* amorphous In-Ga-Zn oxide (In:Ga:Zn = 4:2:3), O atom (of those within 4 Å) whose 1s level changes most at an O vacancy holding two H (charge 0): HSE06 on r²SCAN geometries (remark: such values missed their lab check; a learned potential made the glass) mean absolute nuclear quadrupole coupling constant C_Q of oxygen-17 across 6 sites 3.83 MHz, min abs(C_Q) of ¹⁷O over 6 sites 1.69 MHz, maximum absolute nuclear quadrupole coupling constant C_Q of oxygen-17 among 6 sites 5.90 MHz, spread (1 s.d.) in the absolute value of the nuclear quadrupole coupling constant C_Q of ¹⁷O among 6 sites 1.93 MHz
* amorphous In-Ga-Zn oxide (In:Ga:Zn = 1:1:4), hydroxyl's O at interstitial H (charge +1): DFT-r2SCAN (remark: such values missed their lab check; a learned potential made the glass; most sites include a lasting rearrangement of the glass) mean absolute value of C_Q(O-17) over the 5 sites bonded to 3 Zn 5.30 MHz